First-principles data

Task: estimate the r2SCAN+rVV10//rev-vdW-DF2 result for the reaction SiHF3* → SiF3* + H* on Si-terminated C49-TiSi2(021) (axes a < c < b) (remark: not checked against measurements).
Answer: energy of reaction with all species adsorbed separately -0.95 eV

Task: estimate the r²SCAN result for an In atom (bonded to 5 O; to 6 O without the defect; 2.80 Å from the defect) at an O vacancy (charge +2; the missing O was bonded to 4 In and 1 Zn; nearest metals Zn at 2.2 Å, In at 2.5 Å, In at 2.6 Å, In at 2.7 Å and In at 2.8 Å) in amorphous In-Zn oxide (In:Zn = 5:1) (remark: such values missed their lab check, which had only other elements; a learned potential made the glass; the sign means little, as η is near 1).
Answer: ¹¹⁵In NMR quadrupolar coupling parameter C_Q 201 MHz and EFG tensor asymmetry 0.90

Q: What does optB88-vdW//rev-vdW-DF2 give for AlH2(N(CH3)3) adsorbed on Al/Co-terminated CoAl(110) (remark: the same calculation in rev-vdW-DF2 missed its lab check)?
A: The formation energy relative to Al(s), CH4(g), NH3(g) and H2(g) is -0.25 eV.

Task: estimate the r²SCAN result for a Ga atom (bonded to 5 O; 3.26 Å from the defect) at interstitial H (charge -1; as a hydroxyl; nearest metals In at 2.5 Å, In at 2.7 Å, Zn at 2.8 Å, Zn at 2.8 Å and In at 2.9 Å) in amorphous In-Ga-Zn-O (In:Ga:Zn = 2:1:1) (remark: such values missed their lab check; a learned potential made the glass; the structure isn't a minimum in HSE06; metals trap two of the electrons, and in HSE06 such forms are almost never as stable as charge +1; includes a lasting rearrangement of the glass).
Answer: ⁷¹Ga quadrupolar coupling constant C_Q 15.0 MHz and EFG tensor asymmetry 0.36

Task: estimate the rev-vdW-DF2//r2SCAN+rVV10 result for the reaction O-HfCl3* + H2Se → O-HfCl2(SeH)* + HCl (co-reactant's ligand exchange; following O-H* + HfCl4 → O-HfCl3* + HCl; the grafted Hf is bonded to one O and one OH of the surface) on α-cristobalite SiO2(101) with 4.9 single Si-OH groups per nm² (surface supercell of 1.63 nm²) (remark: r2SCAN+rVV10 missed its lab check on barriers; a lower path may exist).
Answer: forward reaction barrier from the adsorbed state 0.87 eV, transition state energy with respect to the isolated reactants 0.43 eV, reverse barrier from the adsorbed products 0.16 eV and maximum uphill energy along the full pathway through desorption, from any state to any later one 1.03 eV

Task: estimate the optB88-vdW//rev-vdW-DF2 result for the reaction C2H2* → 2 CH* on Ru(0001) (remark: not checked against measurements).
Answer: energy of reaction with all species adsorbed separately -0.45 eV

Q: What does DD-RSH-CAM give for the point defect Ru(i) in CuAu-I AlGaAs2 (chemically ordered alloy) (remark: a lower state may be missing; this method missed its lab check on levels)?
A: The emission bandwidth at 300 K for electron capture by a center of charge +1 is 0.26 eV.

Q: What does B2GP-PLYP-D3(BJ)//ωB97X-D3(BJ) give for the gas-phase ion-pair formation e⁻ + CH2(SiH3)2 → SiH3CH2SiH2⁺ (rearranged) + H⁻ + e⁻ (parent molecule: 1,3-disilapropane) (remark: not checked against measurements)?
A: The 0 K thermochemical threshold energy is 9.91 eV.

Task: estimate the r²SCAN result for an O atom (bonded to 3 In and 1 Zn; 2.86 Å from the defect) at interstitial H (charge -1; as a hydroxyl; nearest metals Zn at 2.4 Å, Zn at 2.6 Å, Ga at 2.7 Å, In at 2.8 Å and In at 2.8 Å) in amorphous In-Ga-Zn-O (In:Ga:Zn = 4:2:3) (remark: not checked against measurements; a learned potential made the glass; metals trap two of the electrons, and in HSE06 such forms are almost never as stable as charge +1; without the cell's charged background, about 0.2 eV higher per unit of positive charge; with the core hole its sign may differ).
Answer: initial-state chemical shift of the O 1s binding energy from its mean in the defect-free film 0.77 eV and initial-state contribution to the O 1s binding energy shift, referenced to the same atom with no defect present 0.05 eV

Task: estimate the ωB97M-V//ωB97X-D3(BJ) result for the gas-phase dissociation SnMe3(NH2) → SnMe2(NH2) + CH3 (remark: not checked against measurements).
Answer: energy required to break the bond at T = 0 K 2.88 eV

Task: estimate the r2SCAN on HSE06 geometries result for v(O)-v(O) in monoclinic zirconia (charge +1, spin 1/2, on the O site with 4 Zr at a mean 2.21 Å and the O site with 3 Zr at a mean 2.09 Å, about C1 symmetry, nucleus: Zr with 5 O at 2.03 to 2.23 Å, 3.47 Å from the atom with the most spin) (remark: not checked against measurements).
Answer: ⁹¹Zr quadrupole coupling constant CQ -47.4 MHz

Task: estimate the GGA-PBEsol result for a 5-atom Mo cluster on the bare TiN(100) surface (lowest-energy geometry found, no chemical reaction with the support) (remark: the same calculation in r2SCAN+rVV10 missed its lab check).
Answer: binding energy per atom relative to isolated adatoms (positive = bound) 2.26 eV, energy required to detach a single atom from the cluster onto the bare surface as an isolated adatom 2.28 eV, ΔE per atom relative to bulk metal 1.97 eV, Eb/n relative to isolated gas-phase atoms (positive = bound) 5.15 eV and dissociation energy into adsorbed 3-atom and 2-atom clusters 3.26 eV